Simulation summary

* GaSn₁₁ intermetallic (Cm): DFT-LDA volume 25.4 Å³/atom
* PtNiSi₂ (platinum nickel silicide) (P2₁), under biaxial strain of +1% in the (001) plane: CHGNet 0.3.0 (machine-learned potential) volume 14.0 Å³/atom